DFT results

LDA predicts that a freestanding sheet of O2 Pb1 Sn1 (+0.75% uniaxial strain along a shortest lattice vector) (remark: doubtful) has an electron affinity of 3.10 eV.
GGA-PBE gives a freestanding sheet of Pb1 S2 Sn1 (-0.75% biaxial strain in its plane) (remark: doubtful) an electron affinity of 3.29 eV.
HSE06@PBE gives a sheet of NaNbCl6 (-1.5% biaxial strain in its plane) an electron affinity of 4.61 eV.
GGA-PBEsol predicts that a freestanding sheet of Hf3 S4 Se2 has an electron affinity of 5.13 eV.
r²SCAN gives a freestanding sheet of Bi2 Mn1 S4 an electron affinity of 4.68 eV.
HSEsol predicts that a freestanding sheet of Mo3 O12 W1 (+0.5% uniaxial strain in its plane, at right angles to a shortest lattice vector) (remark: doubtful) has an electron affinity of 8.02 eV.
HSE06@PBE gives a freestanding sheet of S1 Se1 W1 (+0.5% biaxial strain in its plane) an electron affinity of 3.33 eV.
HSE06@PBE gives a freestanding sheet of Ga2 S1 Se1 (remark: doubtful) an electron affinity of 3.52 eV.
LAK gives a freestanding sheet of Ge1 Sb2 Se2 Te2 (+2.25% uniaxial strain along a shortest lattice vector, other dimensions held) (remark: doubtful: the k-points may have missed a band edge, or a crossing of bands) an electron affinity of 5.05 eV.
PBE0@PBE predicts that a sheet of ZrS2 (-0.75% uniaxial strain along a shortest lattice vector) has an electron affinity of 4.51 eV.
LDA predicts that a freestanding sheet of Mo1 S4 W1 has an electron affinity of 4.20 eV.
GGA-PBEsol gives a sheet of GaTe an electron affinity of 3.82 eV.
GGA-PBE gives a freestanding sheet of S1 Se1 Zr1 (remark: doubtful) an electron affinity of 5.16 eV.
GGA-PBEsol gives a sheet of WMoO6 (remark: doubtful) an electron affinity of 8.64 eV.
SCAN gives a freestanding sheet of Bi1 In2 Sb1 Te6 (+2% uniaxial strain along a shortest lattice vector) an electron affinity of 5.23 eV.
HSE06 predicts that a freestanding sheet of Bi2 Ge1 S1 Te3 (+3% uniaxial strain in its plane, at right angles to a shortest lattice vector) (remark: doubtful: the run may have ended in a false, metastable or unconverged electronic or spin state) has an electron affinity of 5.29 eV.
GGA-PBE predicts that a freestanding sheet of Br2 Co1 has an electron affinity of 5.71 eV.
r²SCAN predicts that a freestanding sheet of Hf1 S1 Se1 (remark: doubtful) has an electron affinity of 4.91 eV.
HSE06 predicts that a freestanding sheet of Mo1 Te2 (+1.2% biaxial strain in its plane) has an electron affinity of 3.84 eV.
rev-vdW-DF2 predicts that a freestanding sheet of Ge1 Sb2 Se4 (remark: doubtful) has an electron affinity of 5.76 eV.
HSEsol gives a freestanding sheet of Cl3 Cr1 (on the lattice of CrBr3) an electron affinity of 4.83 eV.
HSE06 gives a freestanding sheet of Mo2 Nb1 Re1 S8 (+1% biaxial strain in its plane) an electron affinity of 4.47 eV.
TPSS predicts that a sheet of Hf3Se5S has an electron affinity of 4.98 eV.
PBE+D3(BJ) gives a freestanding sheet of S1 Se5 Sn3 (remark: doubtful) an electron affinity of 5.28 eV.
GGA-PBE gives a freestanding sheet of Ca1 I8 Pb3 an electron affinity of 3.73 eV.
PBE+D3(BJ) predicts that a sheet of Hf2SSe3 (on the lattice of Pt2SSe3) has an electron affinity of 5.09 eV.
r²SCAN gives a sheet of Bi2S3 an electron affinity of 5.31 eV.
GGA-PBEsol gives a freestanding sheet of Hf1 S8 Sn3 an electron affinity of 5.86 eV.
HSE06@PBE predicts that a freestanding sheet of S3 Se1 Sn2 (remark: doubtful) has an electron affinity of 5.29 eV.
RPBE predicts that a freestanding sheet of Sb2 Se2 Sn1 Te2 (+0.8% uniaxial strain along a shortest lattice vector) (remark: doubtful) has an electron affinity of 4.29 eV.
GGA-PBE gives a sheet of MnI2 (-1% uniaxial strain along a shortest lattice vector) an electron affinity of 4.07 eV.
GGA-PBE predicts that a freestanding sheet of Pt1 Se4 Sn1 (+1.2% uniaxial strain in its plane, at right angles to a shortest lattice vector) has an electron affinity of 4.64 eV.